## CaAl2O4 [P6322]
HSE06 results
heat of formation: -3.04 eV/atom
measured: CaAl2O4 (P21/c): formation enthalpy = -2321.3 kJ/mol (298 K)

## Cr₂B₃ [Cmcm, no. 63], (151) surface plane
r2SCAN results
surface formation energy: 2.53 J/m²

## Sc2BiTe [Pbcm]
r²SCAN+rVV10, for the best-conducting or the mean polarisation results
remark: above a zero of ε1 at 0.84 eV that is too damped to count
first plasmon energy Ep (best-conducting or mean polarisation): 16.24 eV

## TiCuGa2 [P4/mmm]
r2SCAN results
net spin moment: 0.00 Bohr magnetons per atom

## V3GeC [Cmcm]
phonons alone in r²SCAN, at 300 K results
conduction-electron mean free path at 300 K calculated with r2SCAN plus any correction for spin-orbit interaction: 3.1 nm
phonon contribution to the electrical resistivity at 300 K: 51.55 uOhm cm

## AgMgGaTe₃ [C222₁, no. 20]
r²SCAN+rVV10 results
heat of formation: -0.53 eV/atom

## ordered AlSb₀.₅P₀.₅ [P4̄m2, no. 115], temperature: 300, grain: 20
r2SCAN results
c-axis lattice thermal conductivity at 300 K from the Boltzmann transport equation with r2SCAN: 33.52 W/m-K

## ordered Sn₀.₂₅Ge₀.₇₅ [P4̄m2, no. 115]
r2SCAN results
bulk modulus K: 61 GPa